First-principles data

According to hybrid DFT (HSE06), BiLi5Se4 (Immm, No. 71) has a theoretical VBM–CBM gap of 1.99 eV.

At the r²SCAN+rVV10 level, Pd2Te2Ti (I-42d, No. 122) shows a net magnetic moment μ of 0.00 μ_B/atom.